First-principles data

At the LDA level, SnH8 [I-4m2, tetragonal] (at 1 GPa) shows an electron effective mass of 0.33 m_e. According to PBEsol, AlHfTaO6 [P42nm] (on the lattice of AlGeTaO6) has an electron effective mass of 0.96 m_e. According to AM05, RbMgAuTe2 [Cmme, orthorhombic] (remark: doubtful) has an electron effective mass of 0.34 m_e. According to r2SCAN, In5Br4I [C2/m, monoclinic] (+1.2% shear strain between [001] and [010]) (remark: doubtful) has an electron effective mass of 0.28 m_e. According to PBEsol+D3, Kr [Fm-3m, cubic] has an electron effective mass of 0.45 m_e. As measured, Kr (solid, Fm-3m) has an electron mass of 0.5 m_e (from Wannier series of methyl iodide impurity, impurity absorption spectra). According to r2SCAN+D3(BJ), Mg8SeTe7 [Fmm2, orthorhombic] (+0.75% biaxial strain in the (100) plane) has an electron effective mass of 0.21 m_e. According to r2SCAN+D3(BJ), C6H8N2O2Se [P2_1/c, monoclinic] has an electron effective mass of 1.40 m_e. At the GLLB-SC level, Rb2CaSe2O8 [R-3m] (-1.5% biaxial strain in the (0001) plane) shows an electron effective mass of 0.63 m_e.